DFT results

r²SCAN gives the Ta interstitial in wurtzite GaN (P6₃mc) (net spin 1 μB at charge +4 and 0 μB at charge +3, in a metastable form at charge +3) (remark: the same atoms are lower as another defect; such barriers missed their lab check, and real ones can be far lower) a classical barrier for electron capture at charge state +4 (configuration-coordinate diagram) of 0.37 eV, an activation barrier for capture of an electron at charge +4, Marcus model of 0.05 eV, a hole capture barrier Eb (classical, CCD, initial charge state q = +3) of 0.15 eV and a Marcus barrier for hole capture in charge state +3 of 0.07 eV.